DFT results

Q: What does RPBE give for H diffusion along the Σ13 (510)[001] symmetric tilt grain boundary in bcc Mo (remark: the same calculation in r2SCAN missed its lab check)?
A: The activation energy for diffusion along [001] (including any defect formation energy) is 0.32 eV, the activation energy for diffusion along [1$\bar{5}$0] (including any defect formation energy) is 1.13 eV, the change in diffusion activation energy from bulk to boundary (direction of lowest activation energy) is 0.16 eV and the activation energy of the triple product sδD_gb minus that of bulk diffusion (easiest direction) is -0.79 eV.

Q: What does DFT (r2SCAN) give for Sn diffusion along the Σ3 (111)[1-10] symmetric tilt grain boundary in fcc Rh (remark: this method missed its lab check)?
A: The activation energy for diffusion along [1$\bar{1}$0] (including any defect formation energy) is 3.09 eV, the activation energy for diffusion along [11$\bar{2}$] (including any defect formation energy) is 3.09 eV, the change in diffusion activation energy from bulk to boundary (direction of lowest activation energy) is -0.33 eV and the activation energy of the triple product sδD_gb minus that of bulk diffusion (easiest direction) is -0.37 eV.

Q: What does RPBE give for O diffusion along the Σ9 (221)[1-10] symmetric tilt grain boundary in fcc Ag (remark: the same calculation in r2SCAN missed its lab check)?
A: The activation energy for diffusion along [1$\bar{1}$0] (including any defect formation energy) is 0.12 eV, the activation energy for diffusion along [11$\bar{4}$] (including any defect formation energy) is 0.72 eV, the change in diffusion activation energy from bulk to boundary (direction of lowest activation energy) is -0.24 eV and the activation energy of the triple product sδD_gb minus that of bulk diffusion (easiest direction) is -0.77 eV.

Q: What does DFT (r2SCAN) give for O diffusion along the coincidence interface of Mo(110) with Si-terminated 3C-SiC(111) (domain-matched at 6:5 surface unit cells, 19.5° twist, SiC carrying strains of 2.3% and 0.2%) (remark: this method missed its lab check; an idealized interface)?
A: The activation energy for diffusion along [$\bar{1}$11] (including any defect formation energy) is 1.68 eV and the activation energy for diffusion along [1$\bar{1}$2] (including any defect formation energy) is 1.83 eV.

Task: estimate the DFT (r2SCAN) result for Cu diffusion along the coincidence interface of Ru(0001) with Ta-terminated WC-type TaN(0001) (matched at 16:13 surface cells, rotated by 13.9°, TaN strained by 2.2% and 2.2%) (remark: this method missed its lab check; an idealized interface; metastable, as the host can rebuild around the defect).
Answer: activation energy for diffusion along [2$\bar{1}$$\bar{1}$0] (including any defect formation energy) 3.86 eV, activation energy for diffusion along [01$\bar{1}$0] (including any defect formation energy) 3.86 eV, change in diffusion activation energy from bulk to boundary (direction of lowest activation energy) -0.88 eV and activation energy of the triple product sδD_gb minus that of bulk diffusion (easiest direction) -1.62 eV

Q: What does RPBE give for Ti diffusion along the bcc W Σ3[1$\bar{1}$0](111) STGB (remark: the same calculation in r2SCAN missed its lab check)?
A: The activation energy for diffusion along [1$\bar{1}$0] (including any defect formation energy) is 2.40 eV, the activation energy for diffusion along [11$\bar{2}$] (including any defect formation energy) is 2.40 eV, the change in diffusion activation energy from bulk to boundary (direction of lowest activation energy) is -2.58 eV and the activation energy of the triple product sδD_gb minus that of bulk diffusion (easiest direction) is -2.47 eV.

Task: estimate the DFT (r2SCAN) result for diffusion of magnesium along the Σ3 (112)[1$\bar{1}$0] symmetrical tilt grain boundary in face-centered cubic copper (remark: this method missed its lab check).
Answer: activation energy for diffusion along [1$\bar{1}$0] (including any defect formation energy) 1.14 eV, activation energy for diffusion along [11$\bar{1}$] (including any defect formation energy) 1.64 eV, change in diffusion activation energy from bulk to boundary (direction of lowest activation energy) -0.65 eV and activation energy of the triple product sδD_gb minus that of bulk diffusion (easiest direction) -0.98 eV

Task: estimate the RPBE result for copper interfacial diffusion at the coincidence-lattice interface of Ru(0001) against Ti-terminated TiN(111) (domain-matched at 16:13 surface unit cells, 13.9° twist, TiN carrying strains of 0.3% and 0.3%) (remark: the same calculation in r2SCAN missed its lab check; an idealized interface).
Answer: activation energy for diffusion along [2$\bar{1}$$\bar{1}$0] (including any defect formation energy) 3.64 eV, activation energy for diffusion along [01$\bar{1}$0] (including any defect formation energy) 3.64 eV, change in diffusion activation energy from bulk to boundary (direction of lowest activation energy) -0.80 eV and activation energy of the triple product sδD_gb minus that of bulk diffusion (easiest direction) -1.38 eV

Task: estimate the DFT (r2SCAN) result for C migration along the fcc Au Σ11 (113)[1$\bar{1}$0] symmetric tilt GB (remark: this method missed its lab check).
Answer: activation energy for diffusion along [1$\bar{1}$0] (including any defect formation energy) 0.60 eV, activation energy for diffusion along [33$\bar{2}$] (including any defect formation energy) 0.79 eV, change in diffusion activation energy from bulk to boundary (direction of lowest activation energy) 0.08 eV and activation energy of the triple product sδD_gb minus that of bulk diffusion (easiest direction) -0.47 eV

Q: What does RPBE give for N diffusion along the coincidence interface of W(001) with TiN(001) (domain-matched at 8:9 surface unit cells, 45° twist, TiN carrying strains of -0.2% and -0.2%) (remark: the same calculation in r2SCAN missed its lab check; an idealized interface; metastable, as the host can rebuild around the defect)?
A: The activation energy for diffusion along [010] (including any defect formation energy) is 2.23 eV, the activation energy for diffusion along [$\bar{1}$00] (including any defect formation energy) is 2.23 eV, the change in diffusion activation energy from bulk to boundary (direction of lowest activation energy) is 1.56 eV and the activation energy of the triple product sδD_gb minus that of bulk diffusion (easiest direction) is -1.59 eV.

Q: What does DFT-PBEsol give for diffusion of N along the coincidence interface between Cu(111) and Ti-terminated TiN(111) (domain-matched at 4:3 surface unit cells, 30° twist, TiN carrying strains of -2.4% and -2.4%) (remark: the same calculation in r2SCAN missed its lab check; an idealized interface)?
A: The activation energy for diffusion along [$\bar{1}$01] (including any defect formation energy) is 0.80 eV, the activation energy for diffusion along [1$\bar{2}$1] (including any defect formation energy) is 0.80 eV, the change in diffusion activation energy from bulk to boundary (direction of lowest activation energy) is -0.28 eV and the activation energy of the triple product sδD_gb minus that of bulk diffusion (easiest direction) is -3.29 eV.

Q: What does DFT (r2SCAN) give for boundary diffusion of Rh in hcp Ru along the (10$\bar{1}$1)[1$\bar{2}$10] symmetric tilt boundary (remark: this method missed its lab check)?
A: The activation energy for diffusion along [1$\bar{2}$10] (including any defect formation energy) is 3.80 eV, the activation energy for diffusion along [10$\bar{1}$$\bar{2}$] (including any defect formation energy) is 4.37 eV, the change in diffusion activation energy from bulk to boundary (direction of lowest activation energy) is -1.36 eV and the activation energy of the triple product sδD_gb minus that of bulk diffusion (easiest direction) is -1.39 eV.

Q: What does DFT-PBEsol give for Ru transport along the Σ5 (001) twist grain boundary in fcc Ir (remark: the same calculation in r2SCAN missed its lab check)?
A: The activation energy for diffusion along [310] (including any defect formation energy) is 2.98 eV and the activation energy for diffusion along [$\bar{1}$30] (including any defect formation energy) is 3.00 eV.

Task: estimate the rev-vdW-DF2 result for Mn diffusion along the coincidence interface of Cu(111) with two sheets of graphene (12 surface cells on 13 of graphene, rotated 16.1°, with graphene strained by -1.5% and -1.5%) (remark: the same calculation in r2SCAN missed its lab check; an idealized interface).
Answer: activation energy for diffusion along [$\bar{1}$01] (including any defect formation energy) 1.18 eV, activation energy for diffusion along [1$\bar{2}$1] (including any defect formation energy) 1.18 eV, change in diffusion activation energy from bulk to boundary (direction of lowest activation energy) -0.62 eV and activation energy of the triple product sδD_gb minus that of bulk diffusion (easiest direction) -0.61 eV

Task: estimate the DFT (r2SCAN) result for Th diffusion along the coincidence interface of Ir(111) with Al-terminated α-Al$_{2}$O$_{3}$(0001) (domain-matched at 3:1 surface unit cells, 30° twist, Al$_{2}$O$_{3}$ carrying strains of -1.1% and -1.1%) (remark: this method missed its lab check; an idealized interface; the cell's two interfaces act on each other across the thin layer).
Answer: activation energy for diffusion along [$\bar{1}$01] (including any defect formation energy) 2.87 eV, activation energy for diffusion along [1$\bar{2}$1] (including any defect formation energy) 2.87 eV, change in diffusion activation energy from bulk to boundary (direction of lowest activation energy) -0.13 eV and activation energy of the triple product sδD_gb minus that of bulk diffusion (easiest direction) -3.45 eV

Q: What does DFT-PBEsol give for B diffusion along the coincidence interface of Rh(111) with bcc Ta(110) (matched at 6:5 surface cells, rotated by 19.5°, Ta strained by -0.4% and -2.4%) (remark: the same calculation in r2SCAN missed its lab check; an idealized interface)?
A: The activation energy for diffusion along [$\bar{1}$01] (including any defect formation energy) is 1.69 eV, the activation energy for diffusion along [1$\bar{2}$1] (including any defect formation energy) is 1.69 eV, the change in diffusion activation energy from bulk to boundary (direction of lowest activation energy) is -0.62 eV and the activation energy of the triple product sδD_gb minus that of bulk diffusion (easiest direction) is -0.91 eV.